Calculated properties

* a single Cu adatom on Mo(100): transition-state theory on r2SCAN+rVV10 with PBEsol's prefactor (remark: this method missed its lab check on barriers; the slab's magnetism may be an artefact) hopping rate per path in the second easiest direction at 25 °C 0.16 s⁻¹, hopping rate per path in the second easiest direction at 100 °C 79 s⁻¹, hopping rate per path in the second easiest direction at 250 °C 97000 s⁻¹, hopping rate per path in the second easiest direction at 400 °C 5e+06 s⁻¹
* the reaction AlH2(CH3O)* → AlH2* + CH3O* on Al-terminated Al3Ta(110): harmonic transition-state theory on optB88-vdW//rev-vdW-DF2 (remark: the same calculation in rev-vdW-DF2 missed its lab check on barriers) log10 of the forward rate constant in s⁻¹ at 200 °C 6.2, log10 of the forward rate constant in s⁻¹ at 300 °C 7.6, log10 of the forward rate constant in s⁻¹ at 400 °C 8.5, common logarithm of the reaction probability per molecule striking the surface from the gas at 300 °C 0.0